Co(iPr-amd)2 adsorbed on Si-terminated CoSi2(111) precovered with 6.1 Co per nm², 1.49 nm² cell, iPr-amd: N,N'-diisopropylacetamidinate
functional: RPBE//rev-vdW-DF2
remark: the same calculation in rev-vdW-DF2 missed its lab check on clean surfaces; the program warned about an electronic state; may be bound too weakly, as this method favours another spin; it binds differently on the clean surface
adsorption energy difference from the bare surface (positive if weaker): -0.69 eV

(2×2) reconstruction of clean GaAs(111)B, reaction H2O(g) → OH* + H* (dissociative adsorption) at two atoms of one trimer (bare As and bare As), 1.66 nm² slab cell
functional: rev-vdW-DF2//r2SCAN+rVV10
remark: not checked against measurements; other bonds change too
ΔE_rxn from the separated reactants to the product: 1.73 eV

hydroxylated monoclinic HfO₂(1̄11) surface (2.3 terminal OH/nm², 2.3 bridging OH/nm²), C atom (in C16H41HfN4; bonded to 2 H, N and C; C-N 1.47 Å, C-C 1.52 Å; one of 5 alike) of reacted Hf(NEt2)4 (turned into C16H41HfN4 (with H from the slab, on O)), 0.57 nm⁻² coverage
functional: r2SCAN ΔSCF on r2SCAN+rVV10 geometries
remark: its lab check passed, but had no case like this; other products may be lower
C 1s binding energy (referenced to the vacuum level of the adsorbate-free surface, calibrated to one measured line): 290.24 eV

pristine (0001) facet of hexagonal-phase La₂O₃, surface O atom (bonded to N of the adsorbate; 2.7 Å above the adsorbate-free surface's top heavy atom) beside reacted NF3 (split into NO (with O from the slab, on La and O) and 3 × F (on La)), 0.83 nm⁻² coverage
functional: r2SCAN on r2SCAN+rVV10 geometries
remark: other products may be lower; a little less sure, as it converged slowly
Bader charge on O in the core-hole state, including the charge of the hole: -0.39 e

amorphous In-Zn-O with In:Zn = 1:2, In atom (bonded to 6 O at 2.15 to 2.27 Å), defect-free quenched configuration #7
functional: HSE06 on r2SCAN geometries
remark: such values missed their lab check, which had only other elements; a learned potential made the glass
C_Q(¹¹⁵In): 95 MHz

diamond (C), carbon-germanium pair (Cᵢ–Ge_{C}), charge -1, spin 1/2, about Cs symmetry, nucleus: Ge with 5 C at 1.80 to 2.08 Å, part of the defect, 2.43 Å from the atom with the most spin
functional: PBEsol on HSE06 geometries
CQ(⁷³Ge): 22.3 MHz
net unpaired spin inside the atomic Voronoi polyhedron: 0.002 electrons

amorphous In-Ga-Zn-O (In:Ga:Zn = 10:1:1), O atom (bonded to 3 In and 1 Zn; 3.96 Å from the defect) at an O vacancy (charge +2; the missing O was bonded to 4 In; nearest metals In at 2.1 Å, In at 2.2 Å, In at 2.5 Å, In at 2.7 Å and In at 3.0 Å)
functional: DFT (r2SCAN)
remark: not checked against measurements; a learned potential made the glass; includes a lasting rearrangement of the glass; without the cell's charged background, about 0.2 eV higher per unit of positive charge; with the core hole its sign may differ
O 1s BE shift (initial state only) vs. mean O BE of the defect-free film: -0.04 eV
initial-state chemical shift of the O 1s XPS binding energy from the same atom's defect-free value: 0.42 eV

the gas-phase protolysis SiH2I2 + CH3C(O)OH → SiH2IOC(CH3)(O) + HI
functional: transition-state theory with Eckart tunneling on ωB97M-V//ωB97X-D3(BJ)
remark: this method missed its lab check on rates
decadic logarithm of the reaction rate constant in cm³ per molecule per second at 100 °C in the high-pressure limit: -21.9
decadic logarithm of the reaction rate constant in cm³ per molecule per second at 200 °C in the high-pressure limit: -20.4
decadic logarithm of the reaction rate constant in cm³ per molecule per second at 300 °C in the high-pressure limit: -19.5
decadic logarithm of the reaction rate constant in cm³ per molecule per second at 400 °C in the high-pressure limit: -18.8

Mo₂C [Pbcn], Ga solute, element-rich limits at μi = μi(pure element) or where a vacancy formation energy reaches zero, other compounds neglected
functional: DFT (r2SCAN)
remark: this method missed its lab check
Q (V_Mo mechanism, equilibrium, Mo-rich, from the most stable site): 4.95 eV
Q (V_Mo mechanism, equilibrium, C-rich, from the most stable site): 4.70 eV

hydroxylated rutile SnO₂(110) with terminal OH at 4.7 nm⁻² and bridging OH at 4.7 nm⁻², reaction O-H* + SnBr4 → O-SnBr3* + HBr (first ligand exchange), 1.29 nm² slab cell
functional: transition-state theory on ωB97M-V//r2SCAN+rVV10
remark: r2SCAN+rVV10 missed its lab check on barriers; a lower path may exist; sensitive to the slab's thickness
log10 r (r in s⁻¹ per free site), from the gas phase at 1 Torr and 100 °C: -5.8
log10 r (r in s⁻¹ per free site), from the gas phase at 1 Torr and 200 °C: -4.6
log10 r (r in s⁻¹ per free site), from the gas phase at 1 Torr and 300 °C: -3.7
log10 r (r in s⁻¹ per free site), from the gas phase at 1 Torr and 400 °C: -3.1
log10(k/s⁻¹) from the adsorbed state at 100 °C: -1.0
log10(k/s⁻¹) from the adsorbed state at 200 °C: 1.9

wurtzite AlN, vacancy-scandium pair (V_{Al}–Sc_{Al}), charge 0, spin 3/2, about Cs symmetry, nucleus: Al with 4 N at 1.87 to 1.89 Å, 1.87 Å from the atom with the most spin, mean of 2 alike, the lower in isotropic coupling's size of 2 such
functional: r2SCAN on HSE06 geometries
remark: the isotropic part lacks core polarization
²⁷Al isotropic hyperfine coupling constant: -8.94 MHz
axial part b of the aluminum-27 hyperfine interaction (A∥ = A_iso + 2b): 0.31 MHz

oxidative addition of CH₄ to Ir(C₂H₄)(acac) in the gas phase, giving IrH(C₂H₄)(acac)(CH₃), acac: acetylacetonate
functional: transition-state theory with Eckart tunneling on r2SCAN-D4//ωB97X-D3(BJ)
remark: the same calculation in ωB97M-V missed its lab check on rates; in ωB97M-V at 300 °C it's limited by collisions, so only an upper bound; overstated, as the saddle lies below the reactants; may be far slower at low pressure
decadic logarithm of the reaction rate constant in cm³ per molecule per second at 100 °C in the high-pressure limit: -9.2
decadic logarithm of the reaction rate constant in cm³ per molecule per second at 200 °C in the high-pressure limit: -9.2
decadic logarithm of the reaction rate constant in cm³ per molecule per second at 300 °C in the high-pressure limit: -9.2
decadic logarithm of the reaction rate constant in cm³ per molecule per second at 400 °C in the high-pressure limit: -9.1